Computed values

ωB97M-V/SMD//B3LYP-D4 run on attack of H₂SO₄(aq) that breaks the Si–N bond of SiF₃-NHSiH₃ (a cluster representing silicon nitride), associative reaction path, 1 M etchant as a preformed complex, 3 added explicit waters (remark: this method missed its lab check) finished: relative electronic energy of the pre-reactive complex (separated reactants set to zero) = -28.9 kJ/mol, TS1 electronic energy relative to the free reactants (Si-O bond forms) = -26.2 kJ/mol, Eel(INT1, adduct) − Eel(separated reactants) = -35.6 kJ/mol, electronic energy of TS2 (H transfer) relative to the separated reactants = -24.9 kJ/mol, E_elec rel. to isolated reactants (2nd intermediate, adduct) = -70.2 kJ/mol, product complex (PC) electronic energy relative to infinitely separated reactants = -103.4 kJ/mol
r²SCAN+rVV10 run on pseudomorphic Mo/Ta(110), 1 atomic layer finished: electron work function = 4.53 eV, d_min(first layer–Ta_sub) = 2.64 Å, first-layer Bader charge per atom = -0.30 e, size of the outermost atomic layer's Hirshfeld spin moment, per atom = 0.00 μB, surface-layer d-band centre with respect to the Fermi level = 0.21 eV
LDA on r²SCAN+rVV10 geometries run on Sc-for-Al and O-for-N co-substitution pair at the (101̄0) 180° domain wall of wurtzite-structure AlN, zigzag inversion domain boundary (IDB*), charge state q = +1, defect at fractional coordinates (0.333, 0.667, 0) and (0.333, 0.667, -0.5) of the non-polar parent cell, one defect per 93 Å² of wall, planar wall motion (remark: not checked against measurements; uncorrected for its images' field, which can attract the wall) finished: activation energy for the domain wall to step through the defect (easier direction) = 3.064 eV, energy barrier for the domain wall to step through the defect in the harder direction = 3.233 eV, overall migration barrier of the domain wall past the defect in the easier direction = 3.233 eV, ΔE_barrier for the DW to pass the defect, overall, harder direction = 3.296 eV
LAK ΔSCF on r²SCAN geometries run on amorphous HfO2 and amorphous SiO2 between TiN(001) electrodes with 1.7 more O per nm², O atom (bonded to 3 Hf at 2.01 to 2.36 Å; 2.8 Å from the defect's centre; 4.3 Å into the amorphous HfO2 from the electrode's outer plane) at C on O's site (2.1 Å into the amorphous HfO2 from the electrode's outer plane) in a stack (remark: atoms' shifts narrowly missed their lab check; one small model of the interface; includes a wider rearrangement of the stack; the oxide's binding energies are probably too high) finished: O 1s BE (vs. EF, calibrated to one measured line) = 531.10 eV